{"formula": "PbSi4C5", "sg": "P3m1", "xc": "PET-OMat-S (machine-learned potential)", "lowest zone-center optical phonon frequency (negative if imaginary) [cm^-1]": 71.01}
{"formula": "zircon-type lutetium orthovanadate", "case": "+3% uniaxial strain along [001]", "xc": "GGA-PBE", "lowest zone-center optical phonon frequency (negative if imaginary) [cm^-1]": 88.65}
{"formula": "NiAg2", "sg": "Immm", "xc": "EAM (force field)", "lowest zone-center optical phonon frequency (negative if imaginary) [cm^-1]": 106.3}
{"formula": "KLiSb2F12", "sg": "R-3m", "xc": "PET-MAD-S 1.6+D3(BJ) (machine-learned potential)", "lowest zone-center optical phonon frequency (negative if imaginary) [cm^-1]": -63.68}